La2MoO6 in P2_1/c, neutral native La interstitial (La_i), periodic cell with 36 atoms; PBEsol (remark: doubtful: the cell isn't fully relaxed); net spin moment of the cell 1 μB; largest spin moment on one atom 0.430 μB
AlBaGe in P6_3/mmc, La on the Ba site (LaBa) (site 1 of 2), substituted fraction x = 1/16; r2SCAN; substitution energy -0.30 eV
YLuSc2Ta4O16 in C2; PBEsol; mean electron mass 1.41 electron masses
AuGaMg6(100) in I4/mmm, film thickness 7.4 Å; AM05; work function 3.43 eV
Al4As5In4P3 in Cm, neutral As on the Al site (AsAl) (next to 2 As and 2 P), 32-atom cell, μ_i = μ_i(pure element); HSE06 (remark: doubtful: it includes the strain energy of another functional's geometry); defect formation energy 2.77 eV
C5Si2TiW2 in P3m1, Sb on the Si site (SbSi) (site 2 of 2), substituted fraction x = 1/8; r2SCAN; substitution energy 2.69 eV
F6PdZn(11-20) in R-3, film thickness 12.5 Å; HSE06; theoretical smallest direct gap 2.825 eV
cubic samarium dihydride(110), film thickness 9.6 Å; PBEsol; net moment 1.97 μB per atom